First-principles data

r2SCAN meta-GGA run on substitutional S on Al sites at the (112)[1-10] symmetric tilt grain boundary of θ-phase CuAl2, substitutional at an Al site 0.3 Å from the GB plane, one solute per 0.83 nm² (remark: not checked against measurements) finished: impurity segregation energy with respect to a substitutional lattice site in bulk CuAl2 (negative if bound) = -0.06 eV